First-principles data

formula & system & functional & remark & energy change on moving the atom from the ninth to the third layer, beneath a dimer row [eV] \\
\hline
clean Si(001)-2×1, strained by +3.0% in its plane & neutral Bi atom on Si's site, 2.51 nm² cell & HSE06-D3(BJ)//r²SCAN+rVV10 & r2SCAN+rVV10 missed its lab check; a bare dimer is flat rather than buckled in some state; a structure isn't fully relaxed; includes a rearrangement of the surface; its electronic state is in doubt; on this stretched face a flat dimer may be lower; the reference has a trapped carrier, so it depends on that one's depth & 0.05 \\